r2SCAN meta-GGA gives ferruccite (NaBF4) (space group Cmcm) a r2SCAN (∂p/∂T)_V at room temperature of 3.86 MPa/K. r2SCAN+rVV10 predicts that Ag2Te (space group P212121) has a r2SCAN (∂p/∂T)_V at room temperature of 3.38 MPa/K. r2SCAN meta-GGA gives aluminum ruthenium rhenium oxide (AlRuReO6) (space group P42nm, #102) a r2SCAN (∂p/∂T)_V at room temperature of 3.15 MPa/K. r2SCAN+rVV10 predicts that BeCN2 (space group Cm, #8) has a r2SCAN (∂p/∂T)_V at room temperature of 2.17 MPa/K. r2SCAN+rVV10 gives cesium zinc palladium fluoride (Cs2ZnPdF6) (space group Fm-3m, #225) a r2SCAN (∂p/∂T)_V at room temperature of 3.84 MPa/K.